Computed values

transition-state theory on r2SCAN+rVV10 predicts that tricarbonyl(2,3-dimethylbutadiene)ruthenium adsorbed on a full inhibitor layer of bis(dimethylamino)dimethylsilane (bound by SiMe2(NMe2)2 + H* → SiC4H12N* + C2H7N; 0.7 per nm²) on methylated amorphous SiO2 (a model of SiOCH), with 2.8 Si-CH3 and 1.4 OH per nm² (1.45 nm² cell) (remark: not checked against measurements; one patch of a glass that a learned potential made; the slab may have a lower form; with estimated vibrations) has a 150 °C rate constant for desorption as the intact molecule, as log10(k/s⁻¹) of 12.5.